RbNa2Au3BiSb (R3m) / hybrid DFT (HSE06) / unit cell dimension a 5.979 Å / length of lattice vector c 21.92 Å / density 7.728 g/cc / mean distance to the closest neighbouring atom 2.996 Å
La2Cd2Ge (Cmcm) / DFT (r2SCAN) / unit cell dimension a 4.302 Å / lattice parameter b 28.55 Å / length of lattice vector c 4.628 Å / density 6.723 g/cc / mean distance to the closest neighbouring atom 2.957 Å / minimum first-shell distance around Cd 2.728 Å
scheelite LuVO₄, biaxially strained by +0.8% in the (001) plane / hybrid DFT (HSE06) / unit cell dimension a 5.022 Å / length of lattice vector c 10.99 Å / density 6.945 g/cc / mean distance to the closest neighbouring atom 1.821 Å / minimum first-shell distance around Lu 2.341 Å / maximum first-shell Lu–neighbour separation r_max 2.351 Å; vs experiment: LuVO4 (zircon-type, I41/amd): density = 6.266 g/cm³ (single crystal, 296 K, X-ray density, single-crystal X-ray diffraction)
ScAl₂B₆ (scandium aluminum boride) (P6/mmm) / DFT (r2SCAN) / unit cell dimension a 5.266 Å / length of lattice vector c 3.354 Å / density 3.377 g/cc / mean distance to the closest neighbouring atom 1.963 Å